Calculated properties

When Cu substituting for Ni at the Σ9 (221)[1-10] symmetric tilt grain boundary in CsCl-type NiAl (1.35 solute atoms per nm²) is calculated with LAK + Landauer transport (remark: the same calculation in r2SCAN missed its lab check on pure metals' clean boundaries; a lower structure may exist; may not be converged), the additional specific resistance due to the solute is -0.040 fΩ m², the resistance-area product is 1.14 fΩ m², the ⟨R⟩, average electron reflection probability is 54.6 % and the areal Landauer conductance is 0.4803 ×10¹⁵ S/m².
When Cu at the Σ3 (110) twist grain boundary in bcc Mo (substituting for Mo, 2.37 solute atoms per nm²) is calculated with LAK + Landauer transport (remark: the same calculation in r2SCAN missed its lab check on pure metals' clean boundaries; may not be converged), the additional specific resistance due to the solute is 0.127 fΩ m², the resistance-area product is 0.918 fΩ m², the ⟨R⟩, average electron reflection probability is 50.5 % and the areal Landauer conductance is 0.5501 ×10¹⁵ S/m².
We ran r2SCAN + Landauer transport on S at the Σ7 (21-30)[0001] STGB in hcp Ru (occupying Ru lattice sites, 3.28 solutes per nm²) (remark: this method missed its lab check on pure metals' clean boundaries; the solute changed the boundary's structure; may not be converged) and found that its additional specific resistance due to the solute is 0.227 fΩ m², its resistance-area product is 0.802 fΩ m², its ⟨R⟩, average electron reflection probability is 54.0 % and its areal Landauer conductance is 0.6733 ×10¹⁵ S/m².
When N at an interstitial site of the Σ5(310)[001] STGB in Al3Sc (L12 structure) (solute coverage of 0.95 nm⁻²) is calculated with r2SCAN + Landauer transport (remark: this method missed its lab check on pure metals' clean boundaries; may not be converged), the additional specific resistance due to the solute is 0.1 fΩ m², the resistance-area product is 1.89 fΩ m², the ⟨R⟩, average electron reflection probability is 52.2 % and the areal Landauer conductance is 0.2766 ×10¹⁵ S/m².
When the CsCl-type RuAl Σ3 (112)[1-10] symmetric tilt boundary with Si replacing Al (solute coverage of 4.59 nm⁻²) is calculated with r2SCAN + Landauer transport (remark: this method missed its lab check on pure metals' clean boundaries; the solute hardly binds there; the solute's site lies off the boundary plane; may not be converged), the additional specific resistance due to the solute is 0.071 fΩ m², the resistance-area product is 0.726 fΩ m², the ⟨R⟩, average electron reflection probability is 49.8 % and the areal Landauer conductance is 0.6860 ×10¹⁵ S/m².
When the O-decorated Σ3(111)/[1-10] coherent twin GB in fcc-Cu (interstitially segregated, 1.51 solute atoms per square nanometre) is calculated with PBEsol + Landauer transport (remark: the same calculation in r2SCAN missed its lab check on pure metals' clean boundaries; may not be converged), the additional specific resistance due to the solute is 0.172 fΩ m², the resistance-area product is 0.201 fΩ m², the ⟨R⟩, average electron reflection probability is 18.3 % and the areal Landauer conductance is 0.9109 ×10¹⁵ S/m².
We ran PBEsol + Landauer transport on C at the asymmetric 52.2° grain boundary (3 -4 0)/(2 -11 10) (Σ75) in fcc Rh (lowest arrangement found, 1.85 solute atoms per nm²) (remark: the same calculation in r2SCAN missed its lab check on pure metals' clean boundaries) and found that its additional specific resistance due to the solute is 0.031 fΩ m², its resistance-area product is 0.454 fΩ m², its mean electron reflection probability for incidence from the (3 -4 0) grain is 51.5 %, its mean electron reflection probability for incidence from the (2 -11 10) grain is 51.0 % and its areal Landauer conductance is 1.128 ×10¹⁵ S/m².
We ran r2SCAN + Landauer transport on the P-decorated Σ3(112)/[1-10] STGB in fcc-Ir (interstitially segregated, 1.38 solute atoms per square nanometre) (remark: this method missed its lab check on pure metals' clean boundaries; may not be converged) and found that its additional specific resistance due to the solute is -0.060 fΩ m², its resistance-area product is 0.515 fΩ m², its ⟨R⟩, average electron reflection probability is 50.6 % and its areal Landauer conductance is 0.9834 ×10¹⁵ S/m².
When interstitial H at the (113) twin boundary in C54 TiSi2 (1.4 solute atoms per nm², with a the shortest axis and c the longest) is calculated with r2SCAN + Landauer transport (remark: this method missed its lab check on pure metals' clean boundaries; may not be converged), the additional specific resistance due to the solute is 0.060 fΩ m², the resistance-area product is 1.74 fΩ m², the ⟨R⟩, average electron reflection probability is 51.1 % and the areal Landauer conductance is 0.2942 ×10¹⁵ S/m².
We ran PBEsol + Landauer transport on interstitial carbon in the asymmetric Σ17 (1 -5 5)/(-7 -1 1) boundary with 61.9° misorientation in fluorite-structured CoSi2 (position 97 in the MLIP stability order of 107 sites (most stable = 1), coverage of 0.99 solute atoms per nm²) (remark: the same calculation in r2SCAN missed its lab check on pure metals' clean boundaries; may not be converged) and found that its additional specific resistance due to the solute is 0.12 fΩ m², its resistance-area product is 2.97 fΩ m², its mean electron reflection probability for incidence from the (1 -5 5) grain is 70.6 %, its mean electron reflection probability for incidence from the (-7 -1 1) grain is 70.4 % and its areal Landauer conductance is 0.2370 ×10¹⁵ S/m².
When S occupying Mo sites at a symmetric tilt boundary in C11b MoSi2 (boundary plane (112), tilt axis [1-10]) (solute coverage of 1.22 nm⁻²) is calculated with PBEsol + Landauer transport (remark: the same calculation in r2SCAN missed its lab check on pure metals' clean boundaries; may not be converged; sensitive to the cell, as the crystal has few channels), the additional specific resistance due to the solute is 4.5 fΩ m², the resistance-area product is 18.2 fΩ m², the ⟨R⟩, average electron reflection probability is 72.4 % and the areal Landauer conductance is 0.03980 ×10¹⁵ S/m².
When S replacing Ni at a (011) twin boundary in NiSi (MnP-type) (solute coverage of 1.51 nm⁻²) is calculated with PBEsol + Landauer transport (remark: the same calculation in r2SCAN missed its lab check on pure metals' clean boundaries; may not be converged), the additional specific resistance due to the solute is 0.32 fΩ m², the resistance-area product is 2.10 fΩ m², the ⟨R⟩, average electron reflection probability is 54.5 % and the areal Landauer conductance is 0.2595 ×10¹⁵ S/m².
We ran PBEsol + spin-orbit coupling + Landauer transport on C solutes at the symmetric Σ3 (111)[1-10] tilt boundary in bcc W (interstitially segregated, 2.87 solute atoms per square nanometre) (remark: the same calculation in r2SCAN missed its lab check on pure metals' clean boundaries; the functionals differ widely on the added resistance; may not be converged) and found that its additional specific resistance due to the solute is -0.010 fΩ m², its resistance-area product is 1.43 fΩ m², its ⟨R⟩, average electron reflection probability is 53.1 % and its areal Landauer conductance is 0.3714 ×10¹⁵ S/m².